First-principles data

With the Boltzmann equation for a metal (r²SCAN, scaled by Ziman's formula, with PBEsol's spin-orbit correction), we obtain for Lu2GaSi in Amm2 (spin-orbit: if heavy) a phonon-limited resistivity at 77 K from the Ziman formula (r2SCAN, including any spin-orbit correction) of 4.31 μΩ cm.

Calculations on the yttrium bismuth telluride Y₂Bi₂Te in P4/nmm (spin-orbit: if heavy) with the Boltzmann equation for a metal (r²SCAN, scaled by Ziman's formula, with PBEsol's spin-orbit correction) yield a phonon-limited resistivity at 77 K from the Ziman formula (r2SCAN, including any spin-orbit correction) of 7.37 μΩ cm.

With the Boltzmann equation for a metal (r²SCAN, scaled by Ziman's formula, with PBEsol's spin-orbit correction), we obtain for the yttrium telluride Y₃Te₄ in Pm-3m (spin-orbit: if heavy) a phonon-limited resistivity at 77 K from the Ziman formula (r2SCAN, including any spin-orbit correction) of 6.00 μΩ cm.

Calculations on the hafnium tantalum nitride HfTa₂N in P4/nmm with the Boltzmann equation for a metal (r²SCAN, scaled by Ziman's formula, with PBEsol's spin-orbit correction) yield a phonon-limited resistivity at 77 K from the Ziman formula (r2SCAN, including any spin-orbit correction) of 6.62 μΩ cm.

With the Boltzmann equation for a metal (r²SCAN, scaled by Ziman's formula, with PBEsol's spin-orbit correction), we obtain for Lu2ZrN3 in I4/mmm (spin-orbit: if heavy) a phonon-limited resistivity at 77 K from the Ziman formula (r2SCAN, including any spin-orbit correction) of 1.16 μΩ cm.

With the Boltzmann equation for a metal (r²SCAN, scaled by Ziman's formula, with PBEsol's spin-orbit correction), we obtain for cubic tantalum(IV) carbide (spin-orbit: if heavy) a phonon-limited resistivity at 77 K from the Ziman formula (r2SCAN, including any spin-orbit correction) of 3.33 μΩ cm.

With the Boltzmann equation for a metal (r²SCAN, scaled by Ziman's formula, with PBEsol's spin-orbit correction), we obtain for the hafnium niobium arsenide HfNbAs in Pnma (spin-orbit: if heavy) a phonon-limited resistivity at 77 K from the Ziman formula (r2SCAN, including any spin-orbit correction) of 7.93 μΩ cm.

Calculations on SnHf₂N MAX phase in P6₃/mmc (spin-orbit: if heavy) with the Boltzmann equation for a metal (r²SCAN, scaled by Ziman's formula, with PBEsol's spin-orbit correction) yield a phonon-limited resistivity at 77 K from the Ziman formula (r2SCAN, including any spin-orbit correction) of 2.84 μΩ cm.

With the Boltzmann equation for a metal (r²SCAN, scaled by Ziman's formula, with PBEsol's spin-orbit correction), we obtain for the V-W-Re compound V₂WRe in P4₂/mmc a phonon-limited resistivity at 77 K from the Ziman formula (r2SCAN, including any spin-orbit correction) of 3.88 μΩ cm.

With the Boltzmann equation for a metal (r²SCAN, scaled by Ziman's formula, with PBEsol's spin-orbit correction), we obtain for the lanthanum bismuth telluride La₃Bi₂Te₃ in I4/mmm a phonon-limited resistivity at 77 K from the Ziman formula (r2SCAN, including any spin-orbit correction) of 5.93 μΩ cm.

Calculations on Sc₈Sb₇Te in Fm-3m (spin-orbit: if heavy) with the Boltzmann equation for a metal (r²SCAN, scaled by Ziman's formula, with PBEsol's spin-orbit correction) yield a phonon-limited resistivity at 77 K from the Ziman formula (r2SCAN, including any spin-orbit correction) of 2.63 μΩ cm.

Calculations on ThB₂C in Cmmm (spin-orbit: if heavy) with the Boltzmann equation for a metal (r²SCAN, scaled by Ziman's formula, with PBEsol's spin-orbit correction) yield a phonon-limited resistivity at 77 K from the Ziman formula (r2SCAN, including any spin-orbit correction) of 1.18 μΩ cm.